With r2SCAN+rVV10, we obtain for P42/nmc ZrO2 containing 6.25 cation% Y, 3.12 cation% Ti and compensating vacancies on 1.56% of O sites (stress-free, one quasi-random Zr29Y2TiO63 cell) an effective coordination number of Y of 7.8, a mean bond length of Y of 2.318 Å, an effective coordination number of Zr of 6.7, a mean bond length of Zr of 2.156 Å, an effective coordination number of Ti of 4.2 and a mean bond length of Ti of 1.883 Å.
With r2SCAN+rVV10, we obtain for polar orthorhombic (Pca21) Hf0.5Zr0.5O2 with Y on 6.25% of the cation sites, Ge on 3.12% of the cation sites and compensating vacancies on 1.56% of the O sites (stress-free, one quasi-random Zr15Hf14Y2GeO63 cell) an effective coordination number of Y of 6.7, a mean bond length of Y of 2.264 Å, an effective coordination number of Hf of 6.6, a mean bond length of Hf of 2.128 Å, an effective coordination number of Zr of 6.6 and a mean bond length of Zr of 2.140 Å.
Calculations on ZrO2 in the tetragonal P42/nmc structure with Y replacing 6.25% of the cations, charge-balanced by vacancies on 1.56% of the O sites (stress-free, one quasi-random Zr30Y2O63 cell) with r2SCAN+rVV10 yield an effective coordination number of Y of 7.7, a mean bond length of Y of 2.314 Å, an effective coordination number of Zr of 6.8, a mean bond length of Zr of 2.159 Å, an effective coordination number of O of 3.4 and a mean bond length of O of 2.167 Å.
Calculations on perovskite SrTiO3 with 1 Y for Sr and 1 Al for Ti in 8 formula units (one quasi-random cell, stress-free, space group P1) with r2SCAN+rVV10 (remark: not checked against measurements) yield an effective coordination number of Y of 8.7, a largest displacement of Y from its ideal site of 0.31 Å, a mean bond length of Ti of 1.949 Å, a shortest bond of Ti of 1.875 Å, an effective coordination number of Ti of 5.9 and a largest displacement of Ti from its ideal site of 0.10 Å.
With r2SCAN+rVV10, we obtain for polar o-Hf0.5Zr0.5O2 with 6.25% of the cations replaced by Y and 1.56% of the O sites left vacant as compensation (clamped to the polar phase's (111) plane at 0% biaxial strain, in its own lowest orientation, one quasi-random Hf15Zr15Y2O63 cell) an effective coordination number of Y of 6.4, a mean bond length of Y of 2.258 Å, an effective coordination number of Hf of 6.7, a mean bond length of Hf of 2.132 Å, an effective coordination number of Zr of 6.6 and a mean bond length of Zr of 2.142 Å.
With r2SCAN+rVV10, we obtain for antipolar orthorhombic Pbca ZrO2 with an yttrium cation fraction of 12.5% and a compensating oxygen-vacancy concentration of 3.12% of O sites (stress-free, one quasi-random Zr28Y4O62 cell) an effective coordination number of Y of 6.7, a mean bond length of Y of 2.288 Å, an effective coordination number of Zr of 6.6, a mean bond length of Zr of 2.142 Å, an effective coordination number of O of 3.4 and a mean bond length of O of 2.153 Å.
With r2SCAN+rVV10, we obtain for HfO2 in the tetragonal P42/nmc structure with Y replacing 6.25% of the cations, charge-balanced by vacancies on 1.56% of the O sites (clamped to the polar phase's (111) plane at +3% biaxial strain, in its own lowest orientation, one quasi-random Hf30Y2O63 cell) (remark: the tetragonal cell is distorted, and is tetragonal only on average) an effective coordination number of Y of 7.3, a mean bond length of Y of 2.324 Å, an effective coordination number of Hf of 6.5, a mean bond length of Hf of 2.132 Å, an effective coordination number of O of 3.3 and a mean bond length of O of 2.142 Å.
Calculations on HfO2 in the tetragonal P42/nmc structure with Y replacing 6.25% of the cations, charge-balanced by vacancies on 1.56% of the O sites (stress-free, one quasi-random Hf30Y2O63 cell) with r2SCAN+rVV10 yield an effective coordination number of Y of 7.7, a mean bond length of Y of 2.312 Å, an effective coordination number of Hf of 6.7, a mean bond length of Hf of 2.142 Å, an effective coordination number of O of 3.4 and a mean bond length of O of 2.151 Å.
With r2SCAN+rVV10, we obtain for O-deficient, Y-doped monoclinic ZrO2 (P21/c), 6.25% of cation sites holding Y and 1.56% of O sites empty for charge neutrality (clamped to the polar phase's (001) plane at -2% biaxial strain, in its own lowest orientation, one quasi-random Zr30Y2O63 cell) an effective coordination number of Y of 6.7, a mean bond length of Y of 2.247 Å, an effective coordination number of Zr of 6.5, a mean bond length of Zr of 2.119 Å, an effective coordination number of O of 3.4 and a mean bond length of O of 2.124 Å.
With r2SCAN+rVV10, we obtain for ZrO2 in the tetragonal P42/nmc structure with Y replacing 18.8% of the cations, charge-balanced by vacancies on 4.69% of the O sites (stress-free, one quasi-random Zr26Y6O61 cell) (remark: nearer to cubic than to tetragonal) an effective coordination number of Y of 7.8, a mean bond length of Y of 2.321 Å, an effective coordination number of Zr of 6.8, a mean bond length of Zr of 2.157 Å, an effective coordination number of O of 3.6 and a mean bond length of O of 2.182 Å.
With r2SCAN+rVV10, we obtain for Y/Nb co-substituted Pca2₁ ZrO2 (Y on 6.25% of cation sites, Nb on 6.25% of cation sites) ((001) film at 0% biaxial strain, one quasi-random Zr28Y2Nb2O64 cell) an effective coordination number of Y of 6.8, a mean bond length of Y of 2.263 Å, an effective coordination number of Zr of 6.7, a mean bond length of Zr of 2.146 Å, an effective coordination number of Nb of 6.4 and a mean bond length of Nb of 2.042 Å.
With r2SCAN+rVV10, we obtain for antipolar orthorhombic (Pbca) ZrO2 co-doped with 12.5 cat.% Y and 12.5 cat.% Nb (stress-free, one quasi-random Zr24Y4Nb4O64 cell) an effective coordination number of Y of 6.8, a mean bond length of Y of 2.261 Å, an effective coordination number of Zr of 6.8, a mean bond length of Zr of 2.150 Å, an effective coordination number of Nb of 6.6 and a mean bond length of Nb of 2.048 Å.
Calculations on polar orthorhombic (Pca21) ZrO2 with Y on 12.5% of the cation sites and Ta on 12.5% of the cation sites (stress-free, one quasi-random Zr24Y4Ta4O64 cell) with r2SCAN+rVV10 yield an effective coordination number of Y of 6.7, a mean bond length of Y of 2.260 Å, an effective coordination number of Zr of 6.7, a mean bond length of Zr of 2.147 Å, an effective coordination number of Ta of 6.4 and a mean bond length of Ta of 2.038 Å.
Calculations on charge-compensated Al/Y co-doped polar orthorhombic Hf0.5Zr0.5O2 (Pca2_1) with Al on 3.12% and Y on 3.12% of cation sites and vacancies on 1.56% of O sites (stress-free, one quasi-random Hf15Zr15AlYO63 cell) with r2SCAN+rVV10 yield an effective coordination number of Y of 6.8, a mean bond length of Y of 2.261 Å, an effective coordination number of O of 3.3 and a mean bond length of O of 2.125 Å.
Calculations on charge-compensated Y/Sc co-doped polar orthorhombic Hf0.5Zr0.5O2 (Pca2_1) with Y on 3.12% and Sc on 3.12% of cation sites and vacancies on 1.56% of O sites (stress-free, one quasi-random Hf15Zr15YScO63 cell) with r2SCAN+rVV10 yield an effective coordination number of Y of 6.8, a mean bond length of Y of 2.262 Å, an effective coordination number of Hf of 6.7, a mean bond length of Hf of 2.131 Å, an effective coordination number of Zr of 6.6 and a mean bond length of Zr of 2.142 Å.
Calculations on yttrium- and tantalum-doped TiO2 anatase (1 Y and 1 Ta in place of titanium in 16 formula units) (lowest arrangement found, stress-free, space group P1) with r2SCAN+rVV10 (remark: not checked against measurements) yield an effective coordination number of Y of 5.8, a largest displacement of Y from its ideal site of 0.01 Å, a mean bond length of Ta of 1.975 Å, a shortest bond of Ta of 1.947 Å, an effective coordination number of Ta of 5.9 and a largest displacement of Ta from its ideal site of 0.02 Å.